{"compound": "CaNi₂Si₂", "space_group": "I4/mmm, No. 139", "method": "r²SCAN+rVV10", "ρ [g/cm³]": 4.73, "signed distance to the hull of all other phases (positive above) [meV per atom]": -45, "cohesive energy E_c [eV/atom]": 4.99, "DOS at E_F [per eV per atom]": 0.54}
{"compound": "Co₇O₈", "space_group": "P1, No. 1", "method": "r²SCAN+U", "ρ [g/cm³]": 4.77, "signed distance to the hull of all other phases (positive above) [meV per atom]": 142, "DOS at E_F [per eV per atom]": 0.15}
{"compound": "tungsten oxydichloride", "space_group": "C2/m, No. 12", "method": "HSE06+D3", "ρ [g/cm³]": 6.11, "experiment": "WOCl2 (monoclinic): density = 5.92 g/cm³"}
{"compound": "NiPd(BO₃)₂", "space_group": "R3̄, No. 148", "method": "r²SCAN+U", "ρ [g/cm³]": 5.22, "signed distance to the hull of all other phases (positive above) [meV per atom]": -20}
{"compound": "ordered Mg₀.₅Cd₀.₅SnP₂", "space_group": "I4̄, No. 82", "method": "r²SCAN+rVV10", "ρ [g/cm³]": 4.14, "signed distance to the hull of all other phases (positive above) [meV per atom]": -1, "cohesive energy E_c [eV/atom]": 3.32}
{"compound": "Zr₆NbN₈", "space_group": "Cmmm, No. 65", "method": "r²SCAN", "ρ [g/cm³]": 6.70, "signed distance to the hull of all other phases (positive above) [meV per atom]": 38, "cohesive energy E_c [eV/atom]": 7.02, "DOS at E_F [per eV per atom]": 0.29}
{"compound": "LiNi₂₀Si₂B₆", "space_group": "Fm3̄m, No. 225", "method": "r²SCAN", "ρ [g/cm³]": 7.88, "signed distance to the hull of all other phases (positive above) [meV per atom]": -2, "cohesive energy E_c [eV/atom]": 5.19, "DOS at E_F [per eV per atom]": 0.43}
{"compound": "SrV2O4", "space_group": "C2221", "method": "r²SCAN+U", "ρ [g/cm³]": 5.33, "signed distance to the hull of all other phases (positive above) [meV per atom]": 27}
{"compound": "MoO2F2", "space_group": "P-3", "method": "r²SCAN", "ρ [g/cm³]": 3.48, "cohesive energy E_c [eV/atom]": 5.02, "experiment": "MoO2F2 (phase not stated): density = 3.494 g/cm³ (298 K)"}
{"compound": "Ti₂MnFe", "space_group": "Fm3̄m, No. 225", "method": "r²SCAN", "ρ [g/cm³]": 6.09, "cohesive energy E_c [eV/atom]": 4.47, "DOS at E_F [per eV per atom]": 1.009}
{"compound": "VMnCo₄Ge₂", "space_group": "I4₁/amd, No. 141", "method": "r²SCAN", "ρ [g/cm³]": 8.65, "signed distance to the hull of all other phases (positive above) [meV per atom]": 1, "cohesive energy E_c [eV/atom]": 4.60, "DOS at E_F [per eV per atom]": 0.44}
{"compound": "Cs₂CuNbTe₄", "space_group": "Pbcm, No. 57", "method": "r²SCAN", "ρ [g/cm³]": 4.83, "cohesive energy E_c [eV/atom]": 3.40}